compound, symmetry, case, method, remark, work function φ [eV], measured
(010)-oriented Co6GaAl5 surface, Cmmm, film 6.0 angstroms in thickness, r2SCAN+rVV10, -, 4.96, -
(111)-oriented Ba2Sr6Au surface, Fm-3m, film 14.1 angstroms in thickness, DFT (PBEsol), -, 2.60, -
fcc Ir, Fm-3m, "(311) surface, 13.9 Å film", hybrid DFT (HSE06), -, 5.31, Ir (Fm-3m): work function = 5.27 eV (thermionic)
(001)-oriented TaW3Mo8 surface, Immm, film 14.2 angstroms in thickness, r2SCAN+SOC, -, 3.91, -
LaRu, P63/mmc, "(11-20) surface, 4.9 Å film", DFT (r2SCAN), -, 2.14, -
(010)-oriented ZrTiMo2C4 surface, C2/m, film 4.6 angstroms in thickness, DFT (LDA), -, 4.34, -
(11-20)-oriented diniobium carbide surface, P-3m1, film 7.8 angstroms in thickness, optB88-vdW, -, 3.22, -
(010)-oriented V7Ru5 surface, Cmmm, film 12.6 angstroms in thickness, DFT (PBEsol), -, 4.84, -
(001)-oriented FePd3Au surface, C2/c, film 9.0 angstroms in thickness, DFT (PBEsol), -, 5.12, -
dicobalt nitride, -, "(100) surface slab, thickness ~8 Å, Cu replacing the outermost Co atoms", DFT (r2SCAN), -, 3.95, -
(10-10)-oriented Mg2Au4CuSn surface, R-3m, film 6.6 angstroms in thickness, DFT (r2SCAN), -, 4.28, -
(101)-oriented La9Ga4 surface, I4/m, film 14.0 angstroms in thickness, BEEF-vdW, -, 2.95, -
RuIr, P-3m1, "(10-10) surface, 7.0 Å film", r2SCAN+rVV10, -, 5.22, -
(100)-oriented Ti5ZnSb2 surface, I4/mcm, film 10.4 angstroms in thickness, DFT (r2SCAN), -, 4.24, -
1T-TiSSe, P3m1, "sheet, 2 layers", DFT (r2SCAN), doubtful, 5.58, -
(11-20)-oriented LaYAsSb surface, R3m, film 10.8 angstroms in thickness, DFT (PBEsol), -, 3.76, -